Crystal  Space group  Functional  Result
Ca₂ZnPN  #11  r2SCAN  average vibrational frequency of the calcium atoms 196 cm⁻¹; average vibrational frequency of the zinc atoms 173 cm⁻¹; average vibrational frequency of the phosphorus atoms 238 cm⁻¹; average vibrational frequency of the nitrogen atoms 414 cm⁻¹
pyrite-type SiP2  Pa-3  r2SCAN  average vibrational frequency of the silicon atoms 300 cm⁻¹; average vibrational frequency of the phosphorus atoms 320 cm⁻¹